Crystal & Symmetry & System & Theory & Calculated energy band gap [eV] \\
\hline
AlNi$_{7}$ & I4/mmm & (100)-plane biaxial strain: +1.5%, cell clamped out of plane & HSE & 0.00 \\